When a Ga atom (neighbours O at 1.80, 1.83 and 1.85 Å; H at 1.71 Å; nearest metal Ga at 3.04 Å; 1.71 Å from the defect) at an O vacancy holding two H (charge +2; as one H on metal and a hydroxyl; the missing O was bonded to 3 Ga; nearest metals Ga at 1.9 Å, Ga at 1.9 Å, Ga at 3.1 Å, Ga at 3.8 Å and Ga at 3.9 Å) in amorphous In-Ga oxide (In:Ga = 1:5) is calculated with LAK ΔSCF on r2SCAN geometries (remark: not checked against measurements; a learned potential made the glass; without the cell's charged background, about 0.2 eV higher per unit of positive charge), the Ga 2p XPS binding energy shift vs. the mean over Ga atoms in the defect-free film is 0.40 eV.
When a random atom in amorphous Ga2O3 (defect-free) is calculated with r2SCAN ΔSCF (remark: not checked against measurements; a learned potential made the glass), the Ga 2p ⟨ΔE_b⟩ over 16 sites (zero at the mean Ga binding energy of the film without defects) is 0.02 eV, the Ga 2p binding energy minus its mean over Ga atoms in the defect-free film, lowest of 16 sites is -0.30 eV, the Ga 2p BE shift vs. the defect-free film's Ga mean (highest of 16 sites) is 0.38 eV, the 1σ scatter in ΔE_B(Ga 2p) over 16 sites is 0.20 eV, the average Ga 2p binding energy shift of the 8 Ga atoms coordinated by 4 O, with respect to the Ga average in the defect-free film is 0.16 eV and the average Ga 2p binding energy shift of the 7 Ga atoms coordinated by 5 O, with respect to the Ga average in the defect-free film is -0.11 eV.
We ran r2SCAN ΔSCF on the nearest metal to an H on metal at interstitial H (charge -1) in amorphous In-Ga mixed oxide with a molar In-to-Ga ratio of 1:1 (remark: not checked against measurements; a learned potential made the glass; without the cell's charged background, about 0.2 eV higher per unit of positive charge; some sites include a lasting rearrangement of the glass; most sites probably have a lower form) and found that its Ga 2p binding energy minus its mean value in the defect-free film (averaged over 20 Ga sites) is -0.31 eV, its lowest Ga 2p binding energy shift among 20 Ga sites with respect to the Ga average in the defect-free film is -0.65 eV, its XPS binding-energy shift of Ga 2p from the gallium average in the defect-free film (highest value among 20 sites where the probed atom is Ga) is 0.12 eV, its Ga 2p core-level binding energy shift relative to the Ga average in the defect-free film, averaged over the 7 sites bonded to 3 O and 1 H is -0.19 eV, its Ga 2p core-level binding energy shift relative to the Ga average in the defect-free film, averaged over the 12 sites bonded to 4 O and 1 H is -0.36 eV and its In 3d binding energy minus its mean value in the defect-free film (averaged over 12 In sites) is -0.24 eV.
When a random atom in amorphous In-Ga-Zn oxide (In:Ga:Zn = 1:4:1) (defect-free) is calculated with LAK ΔSCF on r2SCAN geometries (remark: not checked against measurements; a learned potential made the glass), the Ga 2p ⟨ΔE_b⟩ over 16 sites (zero at the mean Ga binding energy of the film without defects) is -0.01 eV, the Ga 2p binding energy minus its mean over Ga atoms in the defect-free film, lowest of 16 sites is -0.36 eV, the Ga 2p BE shift vs. the defect-free film's Ga mean (highest of 16 sites) is 0.37 eV, the 1σ scatter in ΔE_B(Ga 2p) over 16 sites is 0.19 eV, the In 3d ⟨ΔE_b⟩ over 16 sites (zero at the mean In binding energy of the film without defects) is -0.07 eV and the In 3d binding energy minus its mean over In atoms in the defect-free film, lowest of 16 sites is -0.50 eV.